| formula | space group | system | theory | workfunction [eV] |
|---|---|---|---|---|
| Al₅GaTi₆ | C2/m | (001) surface, thickness t = 11.8 Å | PW91 | 3.78 |
| SnPbTl₂Te₄ | C2/m | (100) surface, thickness t = 7.4 Å | LDA | 4.59 |